At the PET-MAD-S 1.6 (machine-learned potential) level, Ta2TiCo9 in P-3m1 (+3% biaxial strain in (0001), no Poisson relaxation) shows an energy relative to the unstrained cell of 34.34 meV/atom and a mean in-plane stress, positive in tension of 14.88 GPa.